Computed values

single zinc adatom at a close-packed step of Au(100) by transition-state theory on r²SCAN+rVV10 (remark: this method missed its lab check on barriers) → rate constant k(25 °C) per path for terrace hops 4.2 s⁻¹, rate constant k(100 °C) per path for terrace hops 1100 s⁻¹, rate constant k(250 °C) per path for terrace hops 680000 s⁻¹, rate constant k(400 °C) per path for terrace hops 2.4e+07 s⁻¹
isolated Sn adatom at the A step of stepped Ag(111) (square microfacet) by transition-state theory on RPBE with r²SCAN+rVV10's prefactor (remark: the same calculation in r2SCAN+rVV10 missed its lab check on barriers; only a scale, as the barrier is under 3 kT) → rate constant k(25 °C) per path for terrace hops 2.5e+11 s⁻¹, rate constant k(100 °C) per path for terrace hops 3.6e+11 s⁻¹, rate constant k(250 °C) per path for terrace hops 5.3e+11 s⁻¹, rate constant k(400 °C) per path for terrace hops 6.6e+11 s⁻¹
single gold adatom at a close-packed step of Rh(100) by transition-state theory on r²SCAN+rVV10 with PBEsol's prefactor (remark: this method missed its lab check on barriers; the program warned about an electronic state; the slab's magnetism may be an artefact) → rate constant k(25 °C) per path for terrace hops 70 s⁻¹, rate constant k(100 °C) per path for terrace hops 8800 s⁻¹, rate constant k(250 °C) per path for terrace hops 2.2e+06 s⁻¹, rate constant k(400 °C) per path for terrace hops 4.7e+07 s⁻¹